Simulation summary

Q: What does DFT-r2SCAN give for a hydrogen interstitial defect (Hᵢ) in Lu₂Si₂O₇ in P4₁2₁2, tetragonal?
A: The interstitial hydrogen binding energy is -2.83 eV, the ΔV_rel(H_i) is 3.2 Å3 and the difference in total cell magnetic moment (with minus without one interstitial H atom) is 1 Bohr magnetons.